* intermediate in the gas-phase exchange of ligands between RuF5 and Al(CH3)2Cl to give RuClF4 and Al(CH3)2F, quartet, with both the old and the new bonds: ωB97X-D3(BJ) ruthenium–fluorine distance for the bond that the reaction cleaves 2.13 Å, Mayer bond order of the Ru–F bond broken in the reaction 0.32, aluminum–chlorine distance for the bond that the reaction cleaves 2.30 Å, Mayer bond order of the Al–Cl bond broken in the reaction 0.64, distance between the Ru and Cl atoms that become bonded in the reaction 2.42 Å, MBO(Ru–Cl) for the bond formed during the reaction 0.65